Simulation summary

Cl-for-Ru substitution at the coincidence-site-lattice interface of RuAl(110) with O-terminated α-quartz SiO₂(0001), one solute atom per 1.26 nm², matched at 10:6 surface cells, rotated by 0°, SiO2 strained by 1.1% and -1%
functional: r2SCAN
remark: not checked against measurements; an idealized interface, with no sites tried inside the SiO2; the partner has distorted; the host has moments that may be an artifact; the interface was relaxed in a higher electronic state; the conductor would break within itself first; the fracture surfaces are metastable; the bare oxygen-rich face may have a lower form
free-surface segregation energy from a substitutional site in bulk RuAl (negative if bound), solute on the RuAl fracture surface: -5.28 eV